Ne–Ca pair (neutral atoms, isolated), state: lowest found, energy reference: free atoms by scalar-relativistic LDA (remark: not checked against measurements) => pair interaction energy at an interatomic distance of 1.5 Å 5.938 eV, pair interaction energy at an interatomic distance of 1.6 Å 3.745 eV, pair interaction energy at an interatomic distance of 1.8 Å 1.479 eV, pair interaction energy at an interatomic distance of 2 Å 0.615 eV, pair interaction energy at an interatomic distance of 2.2 Å 0.293 eV, pair interaction energy at an interatomic distance of 2.4 Å 0.162 eV
α-cristobalite SiO2(101) slab with single (Q3) silanols at a coverage of 4.9 nm⁻², C atom (in C4H11N2, which has no bond to the surface; bonded to 2 N and C) of reacted N,N'-dimethylacetamidine (turned into C4H11N2 (with H from the slab, with no bond to the surface)), 0.61 nm⁻² coverage by r2SCAN ΔSCF on r2SCAN+rVV10 geometries (remark: not checked against measurements; other products may be lower; less sure, as electrons probably drifted into a level that the hole pulls down) => core-level C 1s binding-energy shift (relative to C bonded to 2 N and C in gaseous HMe-amd) 1.75 eV, final-state (screening) part of the C 1s shift (relative to C bonded to 2 N and C in gaseous HMe-amd) -0.77 eV
the gas-phase reaction SnCl2(NH3) → SnCl2 + NH3 by a collision-limit estimate on PBE0-D3(BJ) (remark: not checked against measurements) => upper-bound log10 k(p→∞) at 200 °C, with k in s⁻¹ 6.9, upper-bound log10 k(p→∞) at 300 °C, with k in s⁻¹ 8.6, upper-bound log10 k(p→∞) at 400 °C, with k in s⁻¹ 9.8
Σ5 (310)[001] symmetric tilt coincidence-site-lattice boundary in CsCl-type NiAl with Mn occupying the Ni site, one impurity atom per 0.78 nm² by RPBE (remark: not checked against measurements) => lowest segregation energy, referenced to a substitutional site in bulk NiAl (negative values favour segregation) -0.50 eV
Ti at the Σ3 (112)[1-10] symmetric tilt grain boundary in fcc Cu, substituting for Cu, 6.39 solute atoms per nm² by r2SCAN + Landauer transport (remark: this method missed its lab check on pure metals' clean boundaries; the solute changed the boundary's structure; may not be converged) => additional specific resistance due to the solute 0.44 fΩ m², Sharvin-corrected specific resistance 0.545 fΩ m², mean reflection coefficient for electrons 38.1 %, Landauer conductance per unit area 0.6984 ×10¹⁵ S/m²
reaction Ru(EtCp)(dmpd)* → Ru(CH3C(CH)CHC(CH2)CH3)(EtCp)* + H* on Ru(0001) precovered with 5.0 H per nm², 1.59 nm² cell, dmpd: 2,4-dimethylpentadienyl by harmonic transition-state theory on rev-vdW-DF2 (remark: this method missed its lab check on clean surfaces' barriers; the search may have missed a lower arrangement of the layer; any barrier to entering the layer is left out; may be too fast, as any rise to the separated fragments isn't counted) => log₁₀ of the reaction probability per gas-surface collision at 300 °C, without blocking by the layer 0.0
β-Si3N4 (space group P63/m), P_{Si}–C_{N} pair, charge +1, spin 1/2, on the N site with 3 Si at a mean 1.73 Å, about Cs symmetry, nucleus: N with 3 Si at 1.73 Å, 2.88 Å from the atom with the most spin, mean of 2 alike by hybrid DFT (HSE06) => smallest-magnitude principal value of the ¹⁴N hyperfine tensor 0.45 MHz, ¹⁴N principal hyperfine coupling constant (middle by magnitude) 0.48 MHz, ¹⁴N HFC tensor principal value of greatest magnitude 2.87 MHz, core contribution to A_iso(¹⁴N) -0.61 MHz
amorphous Al2O3 with 7.2 OH per nm², SiH4 adsorbed, 1.11 nm² cell by r2SCAN+rVV10 (remark: includes a surface proton's move; one patch of a glass that a learned potential made; the slab has a lower form) => shortest Si–O distance between the molecule and the surface (Si in the molecule, O in the surface) 2.88 angstrom, adsorbate net charge from Bader analysis 0.00 e
HexSH adsorbed on Si(100)-(2×1), with one OH and one H on each dimer, and every OH on the same side of the row, molecularly adsorbed at 0.85 per nm² by r2SCAN+rVV10 (remark: not checked against measurements) => adsorption energy (negative if bound) -0.75 eV
thermal ALD of Rh on Rh(111) from Rh(C2H4)2Cp, then chd, doses: 10 Pa for 2 s then 100 Pa for 10 s, with 5 s purges, chd: 1,3-cyclohexadiene by a mean-field microkinetic model on RPBE//rev-vdW-DF2 (worse than guessing on published processes) (remark: this model missed its lab check; the model has no sink for the precursor's carbon, so any that stays limits growth; no growth of Rh; that may be false, as this functional puts deposition too far uphill) => net Rh atom uptake per ALD cycle at 100 °C 0.00 atoms/nm², net Rh atom uptake per ALD cycle at 200 °C 0.00 atoms/nm², net Rh atom uptake per ALD cycle at 300 °C 0.00 atoms/nm², net Rh atom uptake per ALD cycle at 400 °C 0.00 atoms/nm²
Mg–Al pair (neutral atoms, isolated), state: lowest found, energy reference: free atoms by scalar-relativistic r2SCAN (remark: not checked against measurements) => pair interaction energy at an interatomic distance of 0.1 Å 11597.5 eV, pair interaction energy at an interatomic distance of 0.125 Å 8145.6 eV, pair interaction energy at an interatomic distance of 0.15 Å 6019.2 eV, pair interaction energy at an interatomic distance of 0.2 Å 3579.1 eV, pair interaction energy at an interatomic distance of 0.25 Å 2263.0 eV, pair interaction energy at an interatomic distance of 0.3 Å 1499.8 eV
O2/Cl/Si0.5Ge0.5(100)-(2×1) with 1 ML Cl, i.e. one Cl per surface dimer atom, coverage 0.82 per nm², reacted: split into 2 × O (on Si), 1 O-O bond opened by r2SCAN+rVV10 (remark: not checked against measurements; one random arrangement of the alloy; other products may be lower) => reactive chemisorption energy, gas-phase reference (negative = exothermic) -7.48 eV
MoOF4 adsorbed on the Mo(321) surface by detailed balance with unit sticking on r2SCAN+rVV10//rev-vdW-DF2 (remark: the same calculation in rev-vdW-DF2 missed its lab check on binding energies; some starts fell apart, so it may be short-lived) => log10(k_d/s⁻¹) for desorption at 200 °C -36.0, log10(k_d/s⁻¹) for desorption at 300 °C -26.7, log10(k_d/s⁻¹) for desorption at 400 °C -20.2
(115)[1-10] symmetric tilt GB in C11b-structured MoSi2 by RPBE (remark: not checked against measurements) => work of separation per unit area 2.80 J/m2
first intermediate in the aqueous cleavage of the Si-N bond of Si(OH)2-NH in the ring Si(OH)2NH(SiH2NH) (a cluster model of silicon nitride) by water (helped by H3PO4), 3 further explicit waters, etchant at 1 mol/L, associative path; at this point: adduct by ωB97M-V/SMD//B3LYP-D4 => Si–N(leaving group) Wiberg bond index 0.75, intrinsic atomic orbital partial charge on the central silicon atom 1.82 e, IAO charge on the leaving N -1.19 e
oxygen interstitial (O_i) in low-density amorphous InGaZnO4, density 4.75 g/cc, at a site where it rests at charge 0 as a peroxide ion, with O bonded to Zn at 1.95 Å, In at 2.15 Å, and O bonded to Zn at 2.12 Å, In at 2.29 Å, In at 2.31 Å by HISS (remark: a learned potential made the glass; not checked against measurements, and a related check on crystals missed; a single hole may be bound too weakly; one site in one model) => (-/0) CTL below the CBM 1.29 eV, (2-/-) CTL below the CBM 1.41 eV, (-/0) CTL above the VBM 2.26 eV, (2-/-) CTL above the VBM 2.14 eV